We ran r2SCAN meta-GGA on the Li₃ZnNb₄O₁₂(001) surface in No. 1 and found that its surface energy is 0.97 J m⁻². We ran r2SCAN meta-GGA on the HfZr₄C₄(101) surface in No. 12 and found that its surface energy is 1.93 J m⁻². We ran r2SCAN meta-GGA on the SmGaSb₂(151) surface in No. 20 and found that its surface energy is 0.72 J m⁻². When the Th₃UN₆(213̄1) surface in No. 148 is calculated with r2SCAN meta-GGA, the surface energy is 1.30 J m⁻². We ran r2SCAN meta-GGA on the Mg₃Rh₄Cd(0001) surface in No. 166 and found that its surface energy is 1.81 J m⁻². We ran r2SCAN meta-GGA on the (10-14) surface of KLaSe2 in R-3m and found that its surface energy is 0.37 J m⁻². We ran r2SCAN meta-GGA on the W₃Ni₂N(321) surface in No. 213 (no spin) and found that its surface energy is 3.15 J m⁻². We ran r2SCAN meta-GGA on the BaCd₂O₃(103) surface in No. 71 and found that its surface energy is 0.76 J m⁻². We ran r2SCAN meta-GGA on the PbRhTe(001) surface in No. 14 and found that its surface energy is 0.71 J m⁻². When the K₃BaNb₄O₁₂(310) surface in No. 229 is calculated with r2SCAN+rVV10, the surface energy is 1.38 J m⁻². We ran r2SCAN+rVV10 on the Hf₂Sb₃Te(010) surface in No. 58 and found that its surface energy is 0.83 J m⁻². We ran r2SCAN meta-GGA on the SmFe₄Al₈(211) surface in No. 139 and found that its surface energy is 1.85 J m⁻². We ran r2SCAN meta-GGA on the Li₃MgZn(0001) surface in No. 160 and found that its surface energy is 0.64 J m⁻². We ran r2SCAN meta-GGA on the (110) surface of Y2Ti3O9 in Pnma and found that its surface energy is 1.30 J m⁻². We ran r2SCAN+rVV10 on the CuAu-ordered GaAlAs₂(100) surface and found that its surface energy is 0.92 J m⁻². We ran r2SCAN meta-GGA on the V₃P(120) surface in No. 86 and found that its surface energy is 2.49 J m⁻². When the Ag₂Ga₂Te₃S(110) surface in No. 5 is calculated with r2SCAN+rVV10, the surface energy is 0.42 J m⁻². When the (20-1) surface of Y4Ga2O9 in P21/c is calculated with r2SCAN+rVV10, the surface energy is 1.37 J m⁻². We ran r2SCAN meta-GGA on the Y₄AlN₃(0001) surface in No. 194 and found that its surface energy is 1.63 J m⁻². When the NbMo₅(201) surface in No. 65 is calculated with r2SCAN+rVV10, the surface energy is 3.64 J m⁻². We ran r2SCAN meta-GGA on the ScZr₄N₄(100) surface in No. 87 and found that its surface energy is 1.97 J m⁻². We ran r2SCAN meta-GGA on the (10-1) surface of ZrFe3Ge2 in P21/m and found that its surface energy is 1.54 J m⁻². We ran r2SCAN meta-GGA on the ZrSnO₄(100) surface in No. 65 and found that its surface energy is 1.15 J m⁻². We ran r2SCAN meta-GGA on the CsCd₄As₃(103) surface in No. 123 and found that its surface energy is 0.32 J m⁻².